Computed values

r²SCAN+rVV10 run on amorphous SiO2 with 4.1 OH per nm², MoCl5 adsorbed on a full inhibitor layer of benzoic acid (bound by PhCOOH + OH* → C7H5O2* + H2O; 3.4 per nm²), 1.45 nm² cell (remark: not checked against measurements; one patch of a glass that a learned potential made; the slab has a lower form) finished: molecular E_ads, negative for exothermic adsorption = -0.72 eV